Computed values

ordered Hf$_{0.2}$Zr$_{0.8}$N (R$\bar{3}$m, No. 166), +1% biaxial strain in the (0001) plane; PBE; calculated bandgap 0.00 eV